[GGA-PBEsol] Ag2CuSbSe4 (I-4): Voigt–Reuss–Hill shear modulus = 14.58 GPa, isotropic Young's modulus in the Voigt–Reuss–Hill (VRH) scheme = 40.40 GPa, c11 = 71.78 GPa, c12 = 55.06 GPa, c13 = 52.72 GPa, c33 = 67.19 GPa
[PET-MAD-S 1.6 (machine-learned potential)] orthorhombic In6P5N (C222, orthorhombic): Voigt–Reuss–Hill shear modulus = 33.79 GPa, isotropic Young's modulus in the Voigt–Reuss–Hill (VRH) scheme = 87.90 GPa, Poisson's ratio (Voigt–Reuss–Hill average) = 0.300, empirically estimated Vickers hardness = 5.103 GPa, polycrystalline longitudinal sound velocity = 4.863 km/s, polycrystalline shear wave velocity = 2.597 km/s
[GGA-PBEsol] rhombohedral Pb5Al6 (R-3c, rhombohedral): Voigt–Reuss–Hill shear modulus = 16.33 GPa, isotropic Young's modulus in the Voigt–Reuss–Hill (VRH) scheme = 43.36 GPa, c11 = 59.85 GPa, c12 = 28.51 GPa, c13 = 30.09 GPa, c33 = 84.74 GPa
[Stillinger-Weber (force field)] monoclinic HgCd2SeTeS (C2, monoclinic): Voigt–Reuss–Hill shear modulus = 24.88 GPa, isotropic Young's modulus in the Voigt–Reuss–Hill (VRH) scheme = 64.29 GPa, frequency of the highest optical mode at Γ in the computed cell = 352.5 cm-1, formation energy referenced to the Imm2 phases of Cd2HgSeTe2 and Cd2HgSeS2 = 9.479 meV per atom, Poisson's ratio (Voigt–Reuss–Hill average) = 0.292, polycrystalline longitudinal sound velocity = 3.637 km/s
[PET-OMat-S (machine-learned potential)] trigonal W3Ta2TiN6 (P3m1, trigonal): Voigt–Reuss–Hill shear modulus = 169.3 GPa, isotropic Young's modulus in the Voigt–Reuss–Hill (VRH) scheme = 432.8 GPa, c11 = 584.4 GPa, c12 = 177.8 GPa, c13 = 199.3 GPa, c33 = 609.0 GPa
[PET-OMat-S (machine-learned potential)] rhombohedral Zn2Rh6Ca3Sr (R3m, rhombohedral): Voigt–Reuss–Hill shear modulus = 37.98 GPa, isotropic Young's modulus in the Voigt–Reuss–Hill (VRH) scheme = 100.8 GPa, frequency of the highest optical mode at Γ in the computed cell = 236.9 cm-1, formation energy referenced to the R-3m phases of Sr2Rh3Zn and Ca2Rh3Zn = 4.131 meV per atom, Poisson's ratio (Voigt–Reuss–Hill average) = 0.327, polycrystalline longitudinal sound velocity = 4.553 km/s
[PET-OMat-S (machine-learned potential)] tetragonal FeLuNO (P4/mmm, tetragonal): Voigt–Reuss–Hill shear modulus = 94.71 GPa, isotropic Young's modulus in the Voigt–Reuss–Hill (VRH) scheme = 236.4 GPa, c11 = 262.9 GPa, c12 = 76.06 GPa, c13 = 88.10 GPa, c33 = 409.6 GPa
[PET-OMAD-S (machine-learned potential)] tetragonal ZrTaN (P4/nmm, tetragonal): Voigt–Reuss–Hill shear modulus = 70.38 GPa, isotropic Young's modulus in the Voigt–Reuss–Hill (VRH) scheme = 184.0 GPa, c11 = 308.3 GPa, c12 = 195.6 GPa, c13 = 96.58 GPa, c33 = 165.6 GPa
[GGA-PBEsol] ScYN2 (Pmm2): Voigt–Reuss–Hill shear modulus = 138.5 GPa, isotropic Young's modulus in the Voigt–Reuss–Hill (VRH) scheme = 333.2 GPa, Poisson's ratio (Voigt–Reuss–Hill average) = 0.203, polycrystalline longitudinal sound velocity = 8.403 km/s, polycrystalline shear wave velocity = 5.129 km/s, Debye temperature ΘD from the average sound velocity = 721.5 K
[GGA-PBEsol] tetragonal Pd2PtTi (P4/mmm, tetragonal): Voigt–Reuss–Hill shear modulus = 113.7 GPa, isotropic Young's modulus in the Voigt–Reuss–Hill (VRH) scheme = 292.5 GPa, c11 = 338.8 GPa, c12 = 180.5 GPa, c13 = 168.6 GPa, c33 = 343.0 GPa
[SevenNet-l3i5 (machine-learned potential)] monoclinic BiCoMgK3O6 (C2, monoclinic): Voigt–Reuss–Hill shear modulus = 40.93 GPa, isotropic Young's modulus in the Voigt–Reuss–Hill (VRH) scheme = 104.4 GPa, frequency of the highest optical mode at Γ in the computed cell = 491.3 cm-1, formation energy referenced to the C2/m phases of K3Mg2BiO6 and K3Co2BiO6 = 1.580 meV per atom, Poisson's ratio (Voigt–Reuss–Hill average) = 0.275, polycrystalline longitudinal sound velocity = 5.192 km/s
[PET-OMAD-S (machine-learned potential)] cubic V4NbZr (F-43m, cubic): Voigt–Reuss–Hill shear modulus = 11.09 GPa, isotropic Young's modulus in the Voigt–Reuss–Hill (VRH) scheme = 32.44 GPa, c11 = 163.6 GPa, c12 = 138.6 GPa, c44 = 10.25 GPa, Poisson's ratio (Voigt–Reuss–Hill average) = 0.463
[PET-MAD-S 1.6 (machine-learned potential)] monoclinic Na2H2S (C2/c, monoclinic): Voigt–Reuss–Hill shear modulus = 13.15 GPa, isotropic Young's modulus in the Voigt–Reuss–Hill (VRH) scheme = 34.22 GPa, Poisson's ratio (Voigt–Reuss–Hill average) = 0.302, polycrystalline longitudinal sound velocity = 5.029 km/s, polycrystalline shear wave velocity = 2.681 km/s, Debye temperature ΘD from the average sound velocity = 365.4 K
[PET-OMat-S (machine-learned potential)] tetragonal SnNi2Pd (P4/mmm, tetragonal): Voigt–Reuss–Hill shear modulus = 63.31 GPa, isotropic Young's modulus in the Voigt–Reuss–Hill (VRH) scheme = 167.6 GPa, c11 = 226.1 GPa, c12 = 121.4 GPa, c13 = 130.8 GPa, c33 = 205.3 GPa
[PET-MAD-S 1.6 (machine-learned potential)] rhombohedral ZnZr2C (R-3m, rhombohedral): Voigt–Reuss–Hill shear modulus = 70.31 GPa, isotropic Young's modulus in the Voigt–Reuss–Hill (VRH) scheme = 170.0 GPa, c11 = 250.1 GPa, c12 = 49.00 GPa, c13 = 55.54 GPa, c33 = 112.6 GPa
[MACE-MPA-0 (machine-learned potential)] monoclinic Mg2Sr3BaSb4 (Cm, monoclinic): Voigt–Reuss–Hill shear modulus = 14.42 GPa, isotropic Young's modulus in the Voigt–Reuss–Hill (VRH) scheme = 37.34 GPa, Poisson's ratio (Voigt–Reuss–Hill average) = 0.294, polycrystalline longitudinal sound velocity = 3.365 km/s, polycrystalline shear wave velocity = 1.816 km/s, Debye temperature ΘD from the average sound velocity = 183.6 K
[r²SCAN] monoclinic ZnMgGeSe2S2 (C2, monoclinic): Voigt–Reuss–Hill shear modulus = 23.10 GPa, isotropic Young's modulus in the Voigt–Reuss–Hill (VRH) scheme = 58.32 GPa, frequency of the highest optical mode at Γ in the computed cell = 365.9 cm-1, formation energy referenced to the I-4 phases of MgZnGeS4 and MgZnGeSe4 = 5.756 meV per atom, Poisson's ratio (Voigt–Reuss–Hill average) = 0.262, polycrystalline longitudinal sound velocity = 4.294 km/s
[PET-OMAD-S (machine-learned potential)] Ti2NbAl3 (P-3m1): Voigt–Reuss–Hill shear modulus = 56.44 GPa, isotropic Young's modulus in the Voigt–Reuss–Hill (VRH) scheme = 145.5 GPa, c11 = 197.7 GPa, c12 = 109.5 GPa, c13 = 30.19 GPa, c33 = 299.2 GPa
[PBEsol0] rhombohedral SnHfZn2O6 (R3, rhombohedral): Voigt–Reuss–Hill shear modulus = 52.33 GPa, isotropic Young's modulus in the Voigt–Reuss–Hill (VRH) scheme = 143.3 GPa, frequency of the highest optical mode at Γ in the computed cell = 678.6 cm-1, formation energy referenced to the R-3 phases of ZnSnO3 and ZnHfO3 = 19.89 meV per atom, Poisson's ratio (Voigt–Reuss–Hill average) = 0.369, polycrystalline longitudinal sound velocity = 5.699 km/s
[MACE-MPA-0 (machine-learned potential)] tetragonal Ta2CO (P4/mmm, tetragonal): Voigt–Reuss–Hill shear modulus = 128.9 GPa, isotropic Young's modulus in the Voigt–Reuss–Hill (VRH) scheme = 349.9 GPa, c11 = 550.6 GPa, c12 = 363.3 GPa, c13 = 273.3 GPa, c33 = 762.3 GPa
[PET-OMat-S (machine-learned potential)] HfCoNiSi3 (R3m): Voigt–Reuss–Hill shear modulus = 53.69 GPa, isotropic Young's modulus in the Voigt–Reuss–Hill (VRH) scheme = 143.8 GPa, c11 = 232.5 GPa, c12 = 97.97 GPa, c13 = 113.8 GPa, c33 = 225.4 GPa
[GGA-PBEsol] triclinic YCdRbBr5Cl (P1, triclinic): Voigt–Reuss–Hill shear modulus = 4.72 GPa, isotropic Young's modulus in the Voigt–Reuss–Hill (VRH) scheme = 12.55 GPa, frequency of the highest optical mode at Γ in the computed cell = 248.1 cm-1, formation energy referenced to the P312 phases of RbCdYBr6 and RbCdYCl6 = -0.631 meV per atom, Poisson's ratio (Voigt–Reuss–Hill average) = 0.330, polycrystalline longitudinal sound velocity = 2.245 km/s
[GGA-PBEsol] tetragonal SnHgN2 (I-42d, tetragonal): Voigt–Reuss–Hill shear modulus = 40.73 GPa, isotropic Young's modulus in the Voigt–Reuss–Hill (VRH) scheme = 110.3 GPa, c11 = 157.0 GPa, c12 = 112.1 GPa, c13 = 109.7 GPa, c33 = 153.9 GPa
[SevenNet-l3i5 (machine-learned potential)] orthorhombic MoHf2CN2 (Imm2, orthorhombic): Voigt–Reuss–Hill shear modulus = 91.28 GPa, isotropic Young's modulus in the Voigt–Reuss–Hill (VRH) scheme = 244.6 GPa, Poisson's ratio (Voigt–Reuss–Hill average) = 0.340, polycrystalline longitudinal sound velocity = 5.660 km/s, polycrystalline shear wave velocity = 2.788 km/s, Debye temperature ΘD from the average sound velocity = 411.5 K